DFT results

| formula | symmetry | case | theory | result | observed |
|---|---|---|---|---|---|
| AgBiTe2 | Fd-3m | no spin | r2SCAN | ρ_calc 8.01 g/cm^3; cohesive energy 2.61 eV atom⁻¹ | AgBiTe2 (phase not stated): density = 8.14 g/cm³ (X-ray density) |
| BaSrTaMoO6 | F-43m, #216 | - | r2SCAN | ρ_calc 7.37 g/cm^3; energy relative to competing phases 17 meV/atom; cohesive energy 6.42 eV atom⁻¹ | - |
| KLiMnO2 | C2/m | - | r2SCAN | ρ_calc 3.34 g/cm^3; energy relative to competing phases 3 meV/atom; cohesive energy 4.08 eV atom⁻¹ | - |
| lithium manganese fluoride LiMn2F6 | P21/c, #14 | - | PBE | ρ_calc 3.55 g/cm^3; energy relative to competing phases -2 meV/atom; cohesive energy 4.35 eV atom⁻¹; Fermi-level density of states 0.15 per eV per atom | - |
| bismuth trioxide (Bi2O3) | Pnma, #62 | - | r²SCAN+rVV10 | ρ_calc 9.68 g/cm^3; energy relative to competing phases 45 meV/atom; cohesive energy 4.03 eV atom⁻¹ | Bi2O3 (P21/c): cohesive energy = 1735.6 kJ/mol (298 K, standard enthalpy of atomisation); Bi2O3 (α (bismite), P21/c): density = 9.371 g/cm³ (298 K, X-ray density) |
| Li2Be5H12 | I-4 | - | PBE | ρ_calc 0.72 g/cm^3; energy relative to competing phases 28 meV/atom; cohesive energy 2.70 eV atom⁻¹ | - |
| double perovskite Ca2FeOsO6 | P21/c | - | PBE | ρ_calc 6.04 g/cm^3; energy relative to competing phases -15 meV/atom; cohesive energy 5.53 eV atom⁻¹ | - |
| ZrP2S6 | P42/m | - | r2SCAN | ρ_calc 2.60 g/cm^3; energy relative to competing phases -15 meV/atom; cohesive energy 4.15 eV atom⁻¹ | - |
| NaRhSi2O6 | C2/c, #15 | - | r²SCAN+rVV10 | ρ_calc 4.35 g/cm^3; energy relative to competing phases 3 meV/atom; cohesive energy 5.76 eV atom⁻¹ | - |
| diboron hexahydride (B2H6) | P21/c, #14 | - | r²SCAN+D4 | ρ_calc 0.64 g/cm^3 | B2H6 (phase not stated): density = 0.577 g/cm³ (90 K, solid diborane) |
| titanium niobium oxide TiNb2O3 | P4/mmm, #123 | - | r²SCAN+U | ρ_calc 6.45 g/cm^3; energy relative to competing phases 60 meV/atom; Fermi-level density of states 0.20 per eV per atom | - |
| lithium cobalt oxide Li3Co5O10 | C2/c, #15 | - | r²SCAN+U | ρ_calc 4.71 g/cm^3; energy relative to competing phases 50 meV/atom | - |
| Cs2AsCl5 | Cmcm | - | r²SCAN+rVV10 | ρ_calc 3.16 g/cm^3; cohesive energy 3.07 eV atom⁻¹ | - |
| barium manganese tin antimonide Ba2Mn2Sn3Sb2 | P4mm, #99 | - | r2SCAN | ρ_calc 5.90 g/cm^3; cohesive energy 3.41 eV atom⁻¹; Fermi-level density of states 0.051 per eV per atom | - |
| NiAs-type BeTe | P63/mmc | - | r2SCAN | ρ_calc 5.84 g/cm^3; energy relative to competing phases 568 meV/atom; cohesive energy 2.93 eV atom⁻¹; Fermi-level density of states 0.11 per eV per atom | BeTe (F-43m): cohesive energy = 661 kJ/mol, or 3.43 eV per atom (heats of formation); BeTe (zincblende, F-43m): density = 5.09 g/cm³ (calculated density) |
| Na3Mn2Cl8 | C2/c | - | r²SCAN+U | ρ_calc 2.51 g/cm^3; energy relative to competing phases 38 meV/atom; Fermi-level density of states 0.13 per eV per atom | - |
| BaNi2Sn2 intermetallic | I4/mmm, #139 | - | r2SCAN | ρ_calc 6.98 g/cm^3; energy relative to competing phases 65 meV/atom; cohesive energy 3.95 eV atom⁻¹; Fermi-level density of states 0.67 per eV per atom | - |
| praseodymium osmium silicide PrOsSi3 | I4mm, #107 | - | PBE | ρ_calc 7.56 g/cm^3; energy relative to competing phases -5 meV/atom; Fermi-level density of states 0.36 per eV per atom | - |
| pentatungsten trisilicide (W5Si3) | I4/mcm, #140 | - | PBE | ρ_calc 14.32 g/cm^3; energy relative to competing phases 24 meV/atom; cohesive energy 7.12 eV atom⁻¹; Fermi-level density of states 0.52 per eV per atom | density = 14.5 g/cm³ |
| cesium lead bismuth oxide CsPb2BiO6 | C2/m, #12 | - | r2SCAN | ρ_calc 6.34 g/cm^3; cohesive energy 3.69 eV atom⁻¹ | - |
| LiLaAl2 intermetallic | Cmcm, #63 | - | r2SCAN | ρ_calc 3.38 g/cm^3; cohesive energy 3.46 eV atom⁻¹; Fermi-level density of states 0.642 per eV per atom | - |
| MnRh intermetallic | Pbcm, #57 | - | PBE | ρ_calc 9.58 g/cm^3; energy relative to competing phases 138 meV/atom; cohesive energy 4.93 eV atom⁻¹; Fermi-level density of states 1.00 per eV per atom | - |
| RbPdCrF6 | Amm2 | - | r²SCAN+U | ρ_calc 4.13 g/cm^3 | - |
| zirconium iridium silicide Zr6Ir16Si7 | Fm-3m, #225 | - | r2SCAN | ρ_calc 14.48 g/cm^3; energy relative to competing phases 78 meV/atom; cohesive energy 7.14 eV atom⁻¹; Fermi-level density of states 0.65 per eV per atom | - |
| cesium thallium fluoride CsTl3F4 | Pm, #6 | - | r2SCAN | ρ_calc 7.14 g/cm^3; cohesive energy 3.43 eV atom⁻¹ | - |
| strontium scandium osmium oxide Sr2ScOsO6 | P21/m, #11 | - | r2SCAN | ρ_calc 6.58 g/cm^3; cohesive energy 6.03 eV atom⁻¹ | - |
| CrRuF7 | P21 | - | r²SCAN+U | ρ_calc 4.13 g/cm^3; energy relative to competing phases 55 meV/atom | - |
| ScTi3B5O | Cmcm, #63 | nonmagnetic calculation | r2SCAN | ρ_calc 4.55 g/cm^3; cohesive energy 6.66 eV atom⁻¹; Fermi-level density of states 0.365 per eV per atom | - |
| LiEuO2 | Pnma | - | r2SCAN | ρ_calc 6.04 g/cm^3; energy relative to competing phases 15 meV/atom; cohesive energy 5.05 eV atom⁻¹ | - |
| niobium(IV) bromide (NbBr4) | C2/m, #12 | - | PBE+D3 | ρ_calc 4.77 g/cm^3 | NbBr4 (phase not stated): density = 4.72 g/cm³ |
| TlSe-type In0.5Ga0.5Te | - | - | r2SCAN | ρ_calc 5.90 g/cm^3; energy relative to competing phases 103 meV/atom; cohesive energy 2.80 eV atom⁻¹ | - |
| α-iron(III) oxide-hydroxide | - | - | r²SCAN+rVV10 | ρ_calc 4.32 g/cm^3; energy relative to competing phases 0 meV/atom; cohesive energy 4.72 eV atom⁻¹ | density = 4.28 g/cm³ (goethite, natural mineral, given as specific gravity) |